DFT results

crystal	system	theory	remark	result
Hg_Al substitutional defect at the Σ5(210)[001] STGB in fcc Al	areal density of 1 Hg per 0.18 nm² of interface, extension normal to the interface at 0 K, in-plane cell vectors frozen, 32-site bicrystal, minimum width 4.0 Å, interfaces 15 Å apart, strain relative to the Hg-free bicrystal length, tensile stress positive	RPBE	not fully relaxed	normal stress (at 13.5% strain) 3.4 GPa; normal stress (at 15% strain) 3.4 GPa
a perfect crystal of fcc Rh	pulled normal to (111) at 0 K with the lateral lattice held and no shear, in its smallest cell, which allows no slip, tension positive	PBEsol	-	normal stress (at 18% strain) 44.0 GPa; normal stress (at 21% strain) 44.3 GPa; normal stress (at 21.75% strain) 44.2 GPa; normal stress (at 22.5% strain) 44.1 GPa; normal stress (at 24% strain) 43.7 GPa; normal stress (at 27% strain) 42.4 GPa
Σ = 3 (111) symmetric tilt boundary about [11̄0] in bcc tungsten decorated with interstitial boron	areal density of 1 B per 0.17 nm² of interface, extension normal to the interface at 0 K, in-plane cell vectors frozen, 30-site bicrystal, minimum width 4.5 Å, interfaces 14 Å apart, strain relative to the B-free bicrystal length, tensile stress positive	PBEsol	not fully relaxed	normal stress (at 21% strain) 29.9 GPa
Σ7 (321)[-111] symmetric tilt grain boundary in fcc Au	elongated normal to the grain boundary at 0 K with transverse dimensions constrained, 44-site bicrystal of least width 5.1 Å, boundaries separated by 12 Å, 450 eV plane-wave cutoff, strain based on the clean bicrystal's length, positive values tensile	r2SCAN	not fully relaxed	normal stress (at 16.5% strain) 7.1 GPa
Σ3 (111)[1-10] symmetric tilt grain boundary in bcc Mo	elongated normal to the grain boundary at 0 K with transverse dimensions constrained, 30-site bicrystal of least width 4.5 Å, boundaries separated by 14 Å, 520 eV plane-wave cutoff, strain based on the clean bicrystal's length, positive values tensile	PBEsol	-	normal stress (at 18% strain) 36.3 GPa; normal stress (at 21% strain) 38.6 GPa; normal stress (at 22.5% strain) 39.6 GPa
Bi_Cu substitutional defect at the Σ5(310)[001] STGB in fcc Cu	areal density of 1 Bi per 0.20 nm² of interface, extension normal to the interface at 0 K, in-plane cell vectors frozen, 40-site bicrystal, minimum width 3.6 Å, interfaces 12 Å apart, strain relative to the Bi-free bicrystal length, tensile stress positive	RPBE	not fully relaxed	normal stress (at 21% strain) 6.4 GPa
(101)[010] symmetric tilt grain boundary in C11b WSi2	elongated normal to the grain boundary at 0 K with transverse dimensions constrained, 24-site bicrystal of least width 3.2 Å, boundaries separated by 12 Å, 450 eV plane-wave cutoff, strain based on the clean bicrystal's length, positive values tensile	r2SCAN	-	normal stress (at 0% strain) 0.2 GPa; normal stress (at 3% strain) 13.2 GPa; normal stress (at 6% strain) 23.6 GPa; normal stress (at 9% strain) 31.6 GPa; normal stress (at 12% strain) 37.3 GPa; normal stress (at 15% strain) 40.7 GPa
Zr substituting for Al at the Σ9 (221)[1-10] symmetric tilt grain boundary in CsCl-type NiAl	areal density of 1 Zr per 0.25 nm² of interface, extension normal to the interface at 0 K, in-plane cell vectors frozen, 56-site bicrystal, minimum width 4.0 Å, interfaces 14 Å apart, strain relative to the Zr-free bicrystal length, tensile stress positive	RPBE	a lower structure of the boundary may exist	normal stress (at 18% strain) 17.0 GPa; normal stress (at 21% strain) 17.9 GPa; normal stress (at 24% strain) 18.5 GPa; normal stress (at 25.5% strain) 18.7 GPa